First-principles data

CaTiO3 in #148 by r2SCAN+U => magnetic moment 0.00 μB/atom
delafossite CuAlO2 in R-3m by r2SCAN+U => density 5.12 g/cm³, energy above competing phases -43 meV/atom [measured: density 5.104 g/cm³ (rhombohedral, X-ray)]
Cd5Se4S in #156 by r2SCAN+rVV10 => density 5.45 g/cm³, energy above competing phases 5 meV/atom, cohesive energy 2.79 eV/atom
alpha-PbO2-type GeO2, Cu at an interstitial site by the study of a defect (r2SCAN, against HSE06's band edges) => defect's formation energy in mid-gap, under the growth that favours it 3.04 eV, mid-gap cost of interstitial Cu from its element 3.04 eV
Hf3Zr2TiC4N2 in #51 by DFT (PBEsol) => formation energy -1.28 eV/atom
Ti15W17 in #225 by r2SCAN meta-GGA => volume 16.1 Å³/atom
zinc blende AlSb, H at an interstitial site by r2SCAN, against HSE06's band edges => defect's donor level, below the conduction-band bottom 1.12 eV, defect's acceptor level, above the valence-band top 0.66 eV, defect's deepest level, from the nearer band edge 0.66 eV, formation energy of interstitial H⁺ at the valence-band top 1.31 eV
SrNiSi2O6 in #15, (1 1 0) surface, on: cation by r2SCAN+U => adsorption energy of CO on a metal or metalloid ion -0.36 eV